We ran B3LYP-D4/C-PCM on the second transition state in the aqueous oxidation of the Si-Si bond of SiH(OH)-SiH2 in the ring SiH(OH)(SiH2)4 (a cluster model of amorphous silicon) by HO2⁻ (3 further explicit waters, etchant at 1 mol/L, multistep oxidation; at this point: Si-O forms, Si-Si breaks, O-O breaks and H transfer) and found that its Si-Si bond distance (bond to the leaving group) is 2.542 angstrom and its magnitude of the imaginary wavenumber is 208 cm-1.
We ran B3LYP-D4/C-PCM on the second transition state in the aqueous cleavage of the Si-Si bond of SiH2(OH)-Si(SiH3)2GeH3 (a cluster model of SiGe) by F⁻ (3 further explicit waters, etchant at 1 mol/L, associative path; at this point: Si-Si breaks) (remark: the vibrations don't confirm a saddle) and found that its Si-Si bond distance (bond to the leaving group) is 2.628 angstrom.
We ran B3LYP-D4/C-PCM on the third transition state in the aqueous cleavage of the Si-Si bond of SiH2(OH)-Si(SiH3)3 (a cluster model of silicon) by HF (3 further explicit waters, etchant at 1 mol/L, associative path; at this point: H transfer) and found that its Si-Si bond distance (bond to the leaving group) is 4.773 angstrom and its magnitude of the imaginary wavenumber is 346 cm-1.
We ran B3LYP-D4/C-PCM on the transition state in the aqueous cleavage of the Si-Si bond of SiH(SiH3)2-SiH3 (a cluster model of silicon) by water (helped by HF) (3 further explicit waters, etchant at 1 mol/L, direct path with no adduct; at this point: Si-O forms, Si-Si breaks and 5 H transfers) and found that its Si-Si bond distance (bond to the leaving group) is 3.339 angstrom, its magnitude of the imaginary wavenumber is 425 cm-1, its forming Si–O bond distance is 1.720 angstrom and its angle between the forming bond and the leaving-group bond is 179 °.
When the first transition state in the aqueous oxidation of the Si-Si bond of SiH2-SiH2 in the ring SiH2(SiH2)3 (a cluster model of amorphous silicon) by HO2⁻ (3 further explicit waters, etchant at 1 mol/L, multistep oxidation; at this point: Si-O forms) is calculated with B3LYP-D4/C-PCM, the Si-Si bond distance (bond to the leaving group) is 2.363 angstrom and the magnitude of the imaginary wavenumber is 76 cm-1.
When the fourth transition state in the aqueous cleavage of the Si-Si bond of Si(OH)3-SiH3 (a cluster model of silicon) by water (helped by ethylenediamine) (3 further explicit waters, etchant at 1 mol/L, associative path; at this point: H transfer) is calculated with B3LYP-D4/C-PCM, the Si-Si bond distance (bond to the leaving group) is 4.058 angstrom and the magnitude of the imaginary wavenumber is 1127 cm-1.
We ran B3LYP-D4/C-PCM on the first intermediate in the aqueous cleavage of the Si-Si bond of Si(SiH3)(PH2)(OH)-SiH3 (a cluster model of silicon with phosphorus) by OH⁻ (3 further explicit waters, etchant at 1 mol/L, associative path; at this point: adduct) and found that its Si-Si bond distance (bond to the leaving group) is 2.353 angstrom.
When the first intermediate in the aqueous cleavage of the Si-Si bond of SiF-Si under the dimer of a nine-atom cage cut from Si(100) and capped with H (a cluster model of silicon) by HF2⁻ (3 further explicit waters, etchant at 1 mol/L, associative path; at this point: adduct) is calculated with B3LYP-D4/C-PCM, the Si-Si bond distance (bond to the leaving group) is 2.363 angstrom.
When the first intermediate in the aqueous cleavage of the Si-Si bond of Si(OH)3-SiH3 (a cluster model of silicon) by OH⁻ (3 further explicit waters, etchant at 1 mol/L, associative path; at this point: adduct) is calculated with B3LYP-D4/C-PCM, the Si-Si bond distance (bond to the leaving group) is 2.371 angstrom.
When the intermediate in the aqueous oxidation of the Si-Si bond of SiH-Si across the dimer of a nine-atom cage cut from Si(100) and capped with H (a cluster model of silicon) by HO2⁻ (3 further explicit waters, etchant at 1 mol/L, multistep oxidation; at this point: with the bond whole) is calculated with B3LYP-D4/C-PCM, the Si-Si bond distance (bond to the leaving group) is 2.404 angstrom.
When the second transition state in the aqueous oxidation of the Si-Si bond of Si(SiH3)2(OH)-SiH3 (a cluster model of silicon) by HO2⁻ (1 further explicit water, etchant at 1 mol/L, multistep oxidation; at this point: Si-O forms, Si-Si breaks, O-O breaks and H transfer) is calculated with B3LYP-D4/C-PCM (remark: the vibrations don't confirm a saddle), the Si-Si bond distance (bond to the leaving group) is 2.469 angstrom and the magnitude of the imaginary wavenumber is 25 cm-1.
We ran B3LYP-D4/C-PCM on the first intermediate in the aqueous cleavage of the Si-Si bond of SiH2-SiH2 in the ring SiH2(SiH2)5 (a cluster model of amorphous silicon) by water (3 further explicit waters, in pure water, associative path; at this point: adduct) and found that its Si-Si bond distance (bond to the leaving group) is 2.352 angstrom, its silicon–oxygen distance in the new bond is 1.894 angstrom and its ∠(new bond, bond to LG) is 93 °.